DFT results

Compound	Space group	Case	Functional	Remark	E_surf [J/m²]
Sc3CoGa5	Amm2	(051) surface	r²SCAN	-	1.48
KSrN4	I41/amd	(100) face	r2SCAN+rVV10	-	0.37
Rh5Pt2	I4/mmm	(105) surface	r²SCAN	-	2.22
NaAu2Ga	Pnma	(101) face	r²SCAN	-	0.57
Ca3GaAs3	Pnma	(001) surface	r²SCAN	-	0.61
CoCu3Al4	P4/mmm	(103) face	r²SCAN	-	1.48
TaVC	P3m1	(01-12) face	r²SCAN	-	2.92
RbCO2N4	C2/c	(110) surface	r²SCAN	may be polar	0.19
aluminum monosulfide	R3m	(11-20) face	r2SCAN+rVV10	-	1.01
sphalerite-type cadmium selenide	-	(331) face	r²SCAN	may be polar	0.53
Mn4Al11	P-1	(012) surface	r²SCAN	-	1.52
B8 magnesium telluride	-	(11-24) face	r²SCAN	-	0.41
BaLaCuS3	Pnma	(301) face	r²SCAN	-	0.59
alpha-ThSi2-type lanthanum digermanide	-	(110) face	r²SCAN	-	0.66
magnesium indium sulfide	P4122	(001) face	r²SCAN	-	0.56
HfTiN	Cmmm	(201) face	r²SCAN	-	2.32
AgCuGa2Te2Se2	C2	(12-1) face	r2SCAN+rVV10	-	0.47
GeSi2O6	C2/c	(11-1) face	r²SCAN	-	0.68
NaSrHfSbO6	F-43m	(110) face	r²SCAN	-	1.52
CsCuCdS2	Cmme	(131) surface	r²SCAN	-	0.30
Zr3AlO	Pm-3m	(100) face	r²SCAN	-	1.32
spinel zinc indate	-	(100) face	r²SCAN	-	1.10
tetragonal scheelite BiVO4	I41/a	(114) surface	r²SCAN	perhaps lowered by a distortion	0.49
Ba2ZnWO6	Fm-3m	(111) surface	r²SCAN	may be polar	1.53